Calculated properties

[PBEsol on r2SCAN geometries] MoP (space group P-6m2), Mn migration by the vacancy mechanism, on P's site, paired with a vacancy of P (remark: the same calculation in r2SCAN missed its lab check; an upper bound): Ea for diffusion at constant cv = 1.79 eV
[PBEsol on r2SCAN geometries] tetragonal Ti2CN (space group I4_1/amd), diffusion of Ti-site Li via Ti vacancies, an ordered alloy (remark: the same calculation in r2SCAN missed its lab check): Ea for diffusion at constant cv = 4.01 eV